Calculated properties

Compound, Space group, Case, Functional, Net spin on all the Ca atoms [electrons], Net spin on all the Cu atoms [electrons], Net spin on all the Hf atoms [electrons], Net spin on all the O atoms [electrons]
monoclinic HfO2, P21/c, "Ca_Hf-Cu_i, charge 0, spin 1/2, about C1 symmetry", r2SCAN on HSE06 geometries, 0.00, 0.58, 0.00, 0.42